First-principles data

formula, symmetry, case, method, result
BaCuLa2S5, I4/mcm, -, DFT-r2SCAN, average QTAIM charge of Ba 1.54 e; average QTAIM charge of La 1.89 e; average QTAIM charge of Cu 0.63 e; average QTAIM charge of S -1.19 e
SrCaYBiO6, P-1, -, r2SCAN shifted to the HSE06 gap, direct absorption onset at α = 1 μm⁻¹ 4.17 eV; computed energy difference ΔE (absorption onset minus band gap) 0.35 eV; direct absorption onset at α = 10 μm⁻¹ 4.34 eV; coefficient of direct absorption for 589 nm light 0.00 per μm; maximum theoretical PV efficiency for a 0.5-micrometer-thick absorber (direct absorption only) 0.0 %
Ir9Si2Sn3Y3, P-62m, -, DFT-r2SCAN, optical absorption per unit volume of a small spherical particle in water between 400 and 700 nm 16 μm²/μm³; optical absorption per unit volume of a small spherical particle in water between 700 and 1350 nm 4.6 μm²/μm³
CrRh2Ti3, P4/mmm, -, DFT-r2SCAN, formation energy per atom -0.58 eV atom⁻¹
Li3Cr2PuS6, C2/m, -, r2SCAN shifted to the HSE06 gap, computed energy difference ΔE (absorption onset minus band gap) 0.29 eV; direct absorption onset at α = 10 μm⁻¹ 1.99 eV; coefficient of direct absorption for 589 nm light 9.9 per μm; maximum theoretical PV efficiency for a 0.5-micrometer-thick absorber (direct absorption only) 20.4 %
Cs2Li2PaSe4, C2/m, -, r2SCAN+rVV10, minimum lithium–selenium bond distance d_min 2.54 Å; minimum protactinium–selenium bond distance d_min 2.86 Å; minimum cesium–selenium bond distance d_min 3.63 Å
bromine(III) fluoride, Cmc21, -, r2SCAN+rVV10, "m*h,∥c 1.6 m₀; hole effective mass along the a axis 2.1 m₀; hole effective mass along the b axis 2.2 m₀"
C8H7KS2, P21/c, -, r2SCAN+rVV10, density 1.52 g/cm3
Ca2O3Zn, Cmc21, -, r2SCAN shifted to the HSE06 gap, "na(589 nm) 1.85; b-axis refractive index at 589 nm 1.83; n (E ∥ c, λ = 589 nm) 1.82"
RbNp2Br7, Cmmm, -, DFT-HSE06, computed bandgap energy 3.41 eV
SrIrSn5, P4/mmm, 119Sn Mössbauer spectrum, DFT-r2SCAN, site-averaged isomer shift δIS (CaSnO3 or SnO2 reference) 2.35 mm/s
Sr2N2S, C2/c, -, r2SCAN shifted to the HSE06 gap, computed energy difference ΔE (absorption onset minus band gap) 0.17 eV; direct absorption onset at α = 10 μm⁻¹ 2.07 eV; maximum theoretical PV efficiency for a 0.5-micrometer-thick absorber (direct absorption only) 23.1 %
BCrMn, C2/m, -, DFT-r2SCAN, Cr 3d partial density of states at the Fermi level per eV per Cr atom 0.56; Mn 3d partial density of states at the Fermi level per eV per Mn atom 0.69; B 2p partial density of states at the Fermi level per eV per B atom 0.076
Fr2I6MoNa, Fm-3m, -, r2SCAN+U+rVV10, absolute value of the spin moment μS at the Mo site (SOC included) 2.53 μB
F3GeIn, Cm, -, r2SCAN+rVV10 shifted to the HSE06 gap, direct absorption onset at α = 1 μm⁻¹ 3.92 eV; computed energy difference ΔE (absorption onset minus band gap) 0.74 eV; direct absorption onset at α = 10 μm⁻¹ 4.66 eV; coefficient of direct absorption for 589 nm light 0.00 per μm; maximum theoretical PV efficiency for a 0.5-micrometer-thick absorber (direct absorption only) 0.9 %
Cs3Ge2Br7, I4/mmm, -, r2SCAN+rVV10, minimum germanium–bromine bond distance d_min 2.74 Å; minimum cesium–bromine bond distance d_min 3.58 Å